Calculated properties

compound; space group; case; functional; remark; result
ordered Ba0.5Sr0.5; Pm-3m; -; GGA-PBEsol; -; "electronic density of states near the Fermi level (within about 0.4 eV) 1.452 states/eV per atom; isotropic shear modulus μ (Hill approximation) 6.09 GPa; Hill Young's modulus E_H 15.30 GPa; enthalpy of mixing ΔH_mix with respect to pure Im-3m barium and Im-3m strontium 1.737 meV atom⁻¹; ν_VRH 0.257"
Mo3ReSe8; Pmm2; -; vdW-DF-cx; -; electronic density of states near the Fermi level (within about 0.4 eV) 0.227 states/eV per atom
Bi3Se4; -; Te substituting for Se (6-fold site) in a sheet, 1 in 16; GGA-PBE; doubtful; electronic density of states near the Fermi level (within about 0.4 eV) 0.335 states/eV per atom
ordered In3Te3.5Se0.5; C2/m; near pair; rVV10; -; "electronic density of states near the Fermi level (within about 0.4 eV) 0.310 states/eV per atom; energy of the pair relative to the two isolated defects -0.007 eV"
AgAl; R-3m; neutral antisite silver on the aluminum sublattice (Ag(Al)), supercell of 32 atoms; GGA-PBE; -; electronic density of states near the Fermi level (within about 0.4 eV) 0.321 states/eV per atom
scheelite-type YCrO4; -; calcium at the yttrium position (Ca(Y)), sublattice concentration 1/4; GGA-PBE; -; "electronic density of states near the Fermi level (within about 0.4 eV) 0.329 states/eV per atom; spin polarization around the Fermi energy 95.93 %; net spin magnetisation per cell 3 μB; largest atomic spin magnetic moment 0.607 μB"
ordered Ta0.5Nb0.5S2; P63/mmc; arsenic at the sulfur position (As(S)) (next to 3 Ta), 12.5% As doping; DFT-LDA; -; electronic density of states near the Fermi level (within about 0.4 eV) 0.541 states/eV per atom
rocksalt TaC; -; oxygen at the carbon position (O(C)), sublattice concentration 1/16; r²SCAN; -; electronic density of states near the Fermi level (within about 0.4 eV) 0.284 states/eV per atom
InGa6As2Sb5; R3m; -; r²SCAN+D3(BJ)-ATM; -; electronic density of states near the Fermi level (within about 0.4 eV) 0.037 states/eV per atom
Sr2TiFeO6; Fm-3m; Ba substituting for Sr, 1 in 8; r²SCAN; -; "electronic density of states near the Fermi level (within about 0.4 eV) 0.159 states/eV per atom; spin polarization around the Fermi energy 91.74 %; net spin magnetisation per cell 16 μB; largest atomic spin magnetic moment 3.265 μB"
AlGaCuO4; Cm; -; GGA-PBEsol; doubtful; electronic density of states near the Fermi level (within about 0.4 eV) 0.353 states/eV per atom
TiSe; Pnma; -; DFT-LDA; -; electronic density of states near the Fermi level (within about 0.4 eV) 0.624 states/eV per atom
Ti5NbRu6; I4/mmm; Hf substituting for Ti (site 3 of 3), 10% Hf; vdW-DF-C09; -; electronic density of states near the Fermi level (within about 0.4 eV) 0.590 states/eV per atom
BiRuO3; R3c; hafnium at the bismuth position (Hf(Bi)), sublattice concentration 1/6; RPBE; doubtful; electronic density of states near the Fermi level (within about 0.4 eV) 0.559 states/eV per atom
TiHfNbC3; P3m1; zirconium at the hafnium position (Zr(Hf)), 25% Zr doping; r²SCAN; -; electronic density of states near the Fermi level (within about 0.4 eV) 0.245 states/eV per atom
ordered Ta0.5Nb0.5N; Pmm2; carbon at the nitrogen position (C(N)) (next to 4 Nb and 2 Ta), 6.25% C doping; SCAN; doubtful; electronic density of states near the Fermi level (within about 0.4 eV) 0.159 states/eV per atom
TaVC; P-3m1; molybdenum at the vanadium position (Mo(V)), sublattice concentration 1/8; LAK; -; electronic density of states near the Fermi level (within about 0.4 eV) 0.373 states/eV per atom
NbWS4; Pmma; -; rev-vdW-DF2; -; electronic density of states near the Fermi level (within about 0.4 eV) 0.502 states/eV per atom
CuAl7; P2/m; neutral carbon interstitial (C(i)), supercell of 32 atoms; GGA-PBEsol; -; electronic density of states near the Fermi level (within about 0.4 eV) 0.387 states/eV per atom
ordered Ba0.5Sr0.5Si2; P2/m; -; r²SCAN; -; electronic density of states near the Fermi level (within about 0.4 eV) 0.251 states/eV per atom
rocksalt AlAs; -; zinc at the aluminum position (Zn(Al)), 12.5% Zn doping; LDA (VWN); doubtful: the k-mesh, or the interpolation on it, may be too coarse; electronic density of states near the Fermi level (within about 0.4 eV) 0.413 states/eV per atom
ZrNb3C4; R-3m; scandium at the niobium position (Sc(Nb)) (site 2 of 2), sublattice concentration 1/12; GGA-PBE; -; electronic density of states near the Fermi level (within about 0.4 eV) 0.330 states/eV per atom
HfZr3TiN5; R3m; -; revTPSS; -; electronic density of states near the Fermi level (within about 0.4 eV) 0.344 states/eV per atom
CaGa2Si2; I4/mmm; -; GGA-PBE; -; electronic density of states near the Fermi level (within about 0.4 eV) 0.336 states/eV per atom